Calculated properties

At the PBEsol level, a (11$\bar{2}$0)-oriented surface of Cu$_{2}$Co (space group P$\bar{3}$m1) (5.0 Å thick layer) shows a γ$_{surf}$ of 2.2 J/m^2.
According to PBE, a (110)-oriented surface of orthorhombic nickel monosilicide (space group Pnma) (8.4 Å thick layer) (remark: doubtful: it includes the strain energy of another functional's geometry) has a γ$_{surf}$ of 2.0 J/m^2.
At the revPBE level, the (010) surface of BaAu2PbO4 (space group C2/m) (9.5 Å film) (remark: doubtful: it includes the strain energy of another functional's geometry) shows a γ$_{surf}$ of 0.3 J/m^2.
At the PBEsol level, a (100)-oriented surface of AlNi$_{2}$As (space group Pmn2$_{1}$) (7.0 Å thick layer) (remark: doubtful: it includes the strain energy of another functional's geometry) shows a γ$_{surf}$ of 1.7 J/m^2.
According to PBE, a (001)-oriented surface of molybdenum (Mo) (6.3 Å thick layer) (remark: doubtful: it includes the strain energy of another functional's geometry) has a γ$_{surf}$ of 3.2 J/m^2. Experiment gives Mo (bcc, Im-3m) a mean surface energy of 2.2 J/m².
At the PET-OMat-S (machine-learned potential) level, a (11$\bar{2}$0)-oriented surface of SnCSi$_{6}$ (space group R3m) (11.2 Å thick layer) shows a γ$_{surf}$ of 0.9 J/m^2.
According to PBE+D3(BJ), a (100)-oriented surface of Al$_{4}$Sr (space group I4/mmm) (8.9 Å thick layer) (remark: doubtful: it includes the strain energy of another functional's geometry) has a γ$_{surf}$ of 1.1 J/m^2.
At the PBEsol+D3(BJ) level, the (111) surface of Au (space group Fm-3m) (21.2 Å film) (remark: doubtful: it includes the strain energy of another functional's geometry) shows a γ$_{surf}$ of 1.8 J/m^2. Measurements on Au (fcc, Fm-3m) find a mean surface energy of 1.4 J/m².
At the EAM (force field) level, a (100)-oriented surface of ZrGa2-type Al$_{2}$Ti (3.9 Å thick layer) shows a γ$_{surf}$ of 1.1 J/m^2.
According to PBE, a (11$\bar{2}$0)-oriented surface of Sn$_{2}$PdAu (space group P$\bar{3}$m1) (4.2 Å thick layer) has a γ$_{surf}$ of 0.6 J/m^2.
At the r²SCAN level, a (100)-oriented surface of PdPtSi (space group C2/m) (13.1 Å thick layer) (remark: doubtful: it includes the strain energy of another functional's geometry) shows a γ$_{surf}$ of 1.2 J/m^2.
At the PBEsol level, the (11-20) surface of CdZnS2 (space group R3m) (4.0 Å film) (remark: doubtful: it includes the strain energy of another functional's geometry) shows a γ$_{surf}$ of 0.3 J/m^2.
According to PET-OMAD-S (machine-learned potential), the (110) surface of ScInN2 (space group P4/mmm) (9.1 Å film) has a γ$_{surf}$ of 1.0 J/m^2.
According to PBEsol, the (010) surface of Al3GaP4 (space group Cm) (9.6 Å film) has a γ$_{surf}$ of 0.9 J/m^2.
According to PBE, the (0001) surface of hcp Ni (space group P63/mmc) (18.4 Å film) has a γ$_{surf}$ of 1.8 J/m^2. Experiment gives Ni (Fm-3m) a mean surface energy of 1.81 J/m² (solid-vapor, at the melting point).
According to WC, the (010) surface of NbW (space group Cmme) (6.9 Å film) (remark: doubtful: it includes the strain energy of another functional's geometry) has a γ$_{surf}$ of 3.0 J/m^2.
According to PBE, a (11$\bar{2}$0)-oriented surface of AuPd (space group P$\bar{6}$m2) (5.6 Å thick layer) (remark: doubtful: it includes the strain energy of another functional's geometry) has a γ$_{surf}$ of 1.2 J/m^2.
According to LDA, the (100) surface of ZrTiGeSi3 (space group C2) (4.3 Å film) has a γ$_{surf}$ of 1.7 J/m^2.
According to PBEsol, a (010)-oriented surface of monoclinic sodium hydroxide (10.1 Å thick layer) has a γ$_{surf}$ of 0.4 J/m^2.
At the PET-OMat-S (machine-learned potential) level, a (11$\bar{2}$0)-oriented surface of Al$_{4}$CuRu (space group R$\bar{3}$m) (6.1 Å thick layer) shows a γ$_{surf}$ of 1.3 J/m^2.
At the PBEsol level, a (0001)-oriented surface of Zr$_{3}$C$_{2}$ (space group R$\bar{3}$c) (10.7 Å thick layer) shows a γ$_{surf}$ of 1.2 J/m^2.
According to PBE, the (010) surface of In3Ga2As5 (space group Cm) (4.2 Å film) has a γ$_{surf}$ of 0.4 J/m^2.
According to PBE, a (010)-oriented surface of Al$_{6}$MoTi (space group C2/m) (5.7 Å thick layer) has a γ$_{surf}$ of 1.8 J/m^2.
At the PBE level, the (10-10) surface of NiAs-type VP (space group P63/mmc) (5.3 Å film) (remark: doubtful: it includes the strain energy of another functional's geometry) shows a γ$_{surf}$ of 1.6 J/m^2.